Simulation summary

formula & space group & case & method & remark & result \\
\hline
HfO2 & Pca21 & vacancy of O, charge -1, spin 1/2, on the O site with 4 Hf at a mean 2.18 Å, about C1 symmetry, nucleus: Hf with 6 O at 2.05 to 2.23 Å, 3.22 Å from the atom with the most spin & r2SCAN on HSE06 geometries & the electron may be partly the host's own & atomic spin population (Voronoi partitioning) 0.118 electrons \\
aqueous cleavage of the Si-N bond of Si(NH2)2(OH)-NHSiH3 (a cluster model of silicon nitride) by water (helped by NH4⁺) & - & 3 additional explicit waters, etchant concentration 1 mol/L, associative mechanism, alternative to the lowest-energy path located & PBE0-D3(BJ)/SMD//B3LYP-D4 & this method missed its lab check; a structure keeps a stray imaginary mode; ωB97M-V's Si-N barriers are far below those from measured etch rates & largest free energy barrier at 25 °C measured from the reactants or any preceding minimum 44.2 kJ mol⁻¹ \\
a-Ga-Zn-O (cation ratio Ga:Zn = 2:1) & - & Ga atom (bonded to 5 O; to 4 O without the defect; 3.07 Å from the defect) at an O vacancy holding one H (charge +1; as H on metal; the missing O was bonded to 2 Ga and 1 Zn; nearest metals Ga at 1.8 Å, Zn at 2.0 Å, Ga at 2.5 Å, Zn at 3.1 Å and Ga at 3.3 Å) & LAK on r2SCAN geometries & such values missed their lab check; a learned potential made the glass & ⁷¹Ga QCC (C_Q) 13.6 MHz \\
gas-phase dissociation AlCl2(NMe2) → AlCl2 + NMe2 & - & - & B2GP-PLYP-D3(BJ)//ωB97X-D3(BJ) & not checked against measurements & ΔE_diss(0 K) 4.01 eV \\
ScCu2 & I4/mmm & J ∥ [010] on (100), single crystal, Fuchs-Sondheimer-type diffuse surfaces with p = 0 & r2SCAN + a Boltzmann size-effect model & not checked against measurements; its bulk resistivity comes from a calculation that missed its lab check & film resistivity ρ at t = 5 nm, T = 295 K 20.4 uOhm cm; film resistivity ρ at t = 10 nm, T = 295 K 16.1 uOhm cm; film resistivity ρ at t = 20 nm, T = 295 K 13.9 uOhm cm \\
clean (111) facet of Cu & - & reaction SiH3(NiPr2) → SiH2(NiPr2)* + H* (SiH3(NiPr2) = (diisopropylamino)silane), A = 0.88 nm² per cell & RPBE//r2SCAN+rVV10 & not checked against measurements & reaction energy with the products still adsorbed and the surface annealed, referenced to the separated reactants 0.14 eV \\
clean amorphous InGaZnO4 & - & Ru atom (bonded to 10 C, and to In of the surface) of intact adsorbed RuCp2, adsorbed at an areal density of 0.86/nm² & HSE06 ΔSCF on r2SCAN+rVV10 geometries & not checked against measurements; one small patch, and a learned potential made the glass; a bond of the surface opens; less sure for a transition metal in a compound & core-level Ru 3d5/2 binding-energy shift (relative to Ru bonded to 10 C in gaseous RuCp2) 1.69 eV \\
bimolecular gas-phase abstraction step SiH3 + SiH2Cl2 → SiH3Cl + SiH2Cl & - & - & transition-state theory with Eckart tunneling on PW6B95-D3(BJ)//ωB97X-D3(BJ) & - & log10(k∞/cm³ molecule⁻¹ s⁻¹) at 100 °C -21.7; log10(k∞/cm³ molecule⁻¹ s⁻¹) at 200 °C -19.9; log10(k∞/cm³ molecule⁻¹ s⁻¹) at 300 °C -18.6; log10(k∞/cm³ molecule⁻¹ s⁻¹) at 400 °C -17.8 \\
vacant oxygen site near the boundary between (11-20)-oriented ZnO and its amorphous Al2O3 overlayer & - & 5.3 Å into the amorphous Al2O3 from interface 1, total charge +1, reaction: H in the O vacancy → the vacancy + H on a nearby anion & r2SCAN + harmonic transition-state theory & one path at one site in one model; only H's modes are counted; no tunnelling; not checked against measurements & hydrogen/deuterium rate ratio of the forward reaction at 125 °C 1.5; hydrogen/deuterium rate ratio of the forward reaction at 400 °C 1.4 \\
Ge-H bond oxidation by aqueous HO2⁻ (SiGe cluster model Ge(GeH3)2(SiH3)-H) & - & +3 explicit H2O, 1 M etchant, 1-step oxidation & PBE0-D3(BJ)/SMD//B3LYP-D4 & this method missed its lab check; the change with temperature is unreliable; B3LYP-D4 and ωB97M-V disagree, so the saddle may be misplaced; ωB97M-V's barriers for Ge and SiGe are far above those from measured etch rates & log10 of the Eyring rate constant per bond (s⁻¹) at 80 °C and 1 M etchant -3.5 \\
fcc Al & - & point defect P_Al & RPBE & the same calculation in PBEsol missed its lab check & diagonal component of the isotropic elastic dipole tensor, P11 = P22 = P33 (positive for lattice expansion) -1.1 eV \\
a-HfO2/a-In3GaZn2O8 stack & - & Hf atom (bonded to 5 O at 1.95 to 2.15 Å and 1 F at 2.17 Å; bonded to the added F; 1.5 Å into the amorphous HfO2 from the interface) at an O vacancy with added F (charge +1; 0.6 Å into the amorphous In3GaZn2O8 from the interface) in a stack & r2SCAN ΔSCF on HSE06 geometries & atoms' shifts narrowly missed their lab check; one small model of the interface; includes a wider rearrangement of the stack; the frozen core made Hf's shifts 21% too large in test molecules & defect-induced shift in the Hf 4f binding energy of the same atom 0.40 eV \\
amorphous In-Ga-Zn oxide (In:Ga:Zn = 1:1:4) & - & O atom (of those within 4 Å) whose 1s level changes most at an O vacancy (charge +2) & HSE06 ΔSCF on r2SCAN geometries & not checked against measurements; a learned potential made the glass; without the cell's charged background, about 0.2 eV higher per unit of positive charge; some sites include a lasting rearrangement of the glass & O 1s BE shift vs. the defect-free film's O mean (average of 16 sites) 0.38 eV; shift in O 1s core-electron binding energy (ΔCEBE) from the O average of the film without defects, minimum of 16 sites -0.74 eV; O 1s BE shift vs. the defect-free film's O mean (highest of 16 sites) 1.33 eV; O 1s BE shift vs. the defect-free film's O mean (average of the 4 sites with 1 In, 1 Ga, and 1 Zn nearest neighbors) 0.36 eV; ΔEB(O 1s) relative to the O average in the defect-free film (mean of the 3 sites coordinated to 4 Zn) 0.46 eV \\
Si vacancy defect near the (001) Si/Si4O5N2 interface & - & 8.9 Å into Si from interface 2, 4-fold Si-coordinated site & r2SCAN & one site in one model; a nearby site is lower; a lower state of another sort isn't counted; a broken-symmetry spin state; the same calculation in HSE06 missed its lab check & U_eff = E(q+1) + E(q−1) − 2E(q) at q = +1 0.16 eV; U_eff = E(q+1) + E(q−1) − 2E(q) at q = 0 0.58 eV \\
the gas-phase dissociative electron attachment e⁻ + MgF2 → MgF⁻ + F & - & - & CCSD(T)//ωB97X-D3(BJ) & not checked against measurements & thermodynamic threshold (T = 0 K) 4.67 eV \\
isolated system of one neutral manganese atom and one neutral arsenic atom & - & lowest electronic state found, unrestricted calculation & scalar-relativistic r2SCAN & - & spin-squared expectation value ⟨S²⟩ at 2 Å 6.71; spin-squared expectation value ⟨S²⟩ at 2.2 Å 6.95 \\